LDA gives Fe2Ir3RhPt3 (Cm) (remark: not the ground state; doubtful: it includes the strain energy of another functional's geometry) an alloy formation enthalpy from the C2/m parent compounds Fe2Ir4Pt3 and Fe2Rh4Pt3 of -9.531 meV per atom.